First-principles data

| crystal | space group | system | theory | ΔHf (EF = E_VBM + Eg/2) [eV] |
|---|---|---|---|---|
| InPS4 | I-4 | F_S, in the growth limit that most favours this defect | r2SCAN with HSE06 band edges | 1.30 |
| ordered Sr0.5Ca1.5Ge | Pmc21 | N_Ge, 2b lattice site, (x, y, z) = (0.5, 0.15, 0.28), growth limit where this defect forms most easily | r2SCAN with HSE06 band edges | 1.38 |
| β-germanium disulfide | - | Ge_S, 4e (0.33, 0.03, 0.8), under optimal growth conditions for forming this defect | r2SCAN+rVV10 with HSE06 band edges | 1.42 |
| Y3Cu3Sb4 | I-43d | Sb_i, in the growth limit that most favours this defect | r2SCAN with HSE06 band edges | 3.23 |